First-principles data

BaSnBi2 [Cmcm] was studied in DFT-HSE06 (remark: doubtful: it includes the strain energy of another functional's geometry), where its heat of formation equals -0.45 eV/atom.
Within MACE-MPA-0 (machine-learned potential), AsGaRh2 [Pmc21, orthorhombic] is found to have a heat of formation of -0.54 eV/atom.
Within DFT (LDA), ordered Sr0.5Ca0.5Y2O4 [F-43m, cubic] is found to have a heat of formation of -3.71 eV/atom.
NbPt2S6 [C2/m, monoclinic] was studied in PET-OMat-S (machine-learned potential) (remark: doubtful: it includes the strain energy of another functional's geometry), where its heat of formation equals -0.48 eV/atom.
Within PBEsol+D3(BJ), Cs5AgAs2 [R-3m] is found to have a heat of formation of -0.40 eV/atom.
Within SevenNet-l3i5 (machine-learned potential), Cd3Hg3S3Se2Te [Cm, monoclinic] is found to have a heat of formation of -0.38 eV/atom.
Within LAK, FrRbNaSb [P-3m1] (remark: doubtful: it includes the strain energy of another functional's geometry) is found to have a heat of formation of -0.47 eV/atom.
Within DFT-PBEsol, Ag3GaTe4 [I-42m, tetragonal] is found to have a heat of formation of -0.06 eV/atom.